{"compound": "intermetallic Ti4PdAg", "space_group": "Cmmm, orthorhombic", "method": "OFR2", "volume per atom [Å³/atom]": 16.2}
{"compound": "lutetium sulfide Lu3S4", "space_group": "C2/m, monoclinic", "method": "r2SCAN", "mean interatomic distance between lutetium and its 6 nearest neighbouring atoms [Å]": 2.678}
{"compound": "intermetallic LaAgMgAl4", "space_group": "P4/mmm, tetragonal", "method": "LDA", "volume per atom [Å³/atom]": 20.3}
{"compound": "beryllium cadmium sulfide Be3Cd5S8", "space_group": "R3m, rhombohedral", "method": "PBEsol", "elastic modulus C13 [GPa]": 49.65, "elastic modulus C33 [GPa]": 149.5, "elastic modulus C44 [GPa]": 19.69, "ν_VRH": 0.350, "isotropic aggregate VP [km/s]": 4.752, "aggregate shear-wave velocity VS [km/s]": 2.283}
{"compound": "intermetallic NbAuAl", "space_group": "P-6m2, hexagonal", "method": "r2SCAN", "volume per atom [Å³/atom]": 16.9}
{"compound": "Nb3Zn2", "space_group": "I4/mmm", "method": "HSE06", "lowest zone-center optical phonon frequency (negative if imaginary) [1/cm]": 85.49}
{"compound": "VGe", "space_group": "P213", "method": "rSCAN", "average DOS within approximately ±0.2 eV of the Fermi level [states/eV per atom]": 0.486}
{"compound": "Lu2Cu2S2TeSe", "space_group": "Cm, monoclinic", "method": "HSE06", "theoretical density [g/cm³]": 6.784, "⟨dNN⟩ [Å]": 2.490, "unit-cell parameter a [Å]": 14.51, "b-axis lattice constant [Å]": 3.946, "length of lattice vector c [Å]": 7.003, "β angle of the conventional unit cell [degrees]": 114.1}
{"compound": "germanium disulphide", "space_group": "P4_2/nmc, tetragonal", "expt.": "GeS2 (phase not stated): band gap = 3.4 eV", "method": "r2SCAN+rVV10", "theoretical Eg [eV]": 1.53}
{"compound": "RuAgBi2O6", "space_group": "R3", "method": "r2SCAN", "remark": "doubtful", "lowest zone-center optical phonon frequency (negative if imaginary) [1/cm]": 58.00}
{"compound": "BiFeB2O6", "space_group": "R-3, rhombohedral", "system": "constrained to the YFeB2O6 lattice", "method": "PBEsol", "total magnetic moment per atom [μB/atom]": 0.50}
{"compound": "MAX-phase Hf2SnN", "method": "LDA", "volume per atom [Å³/atom]": 15.9}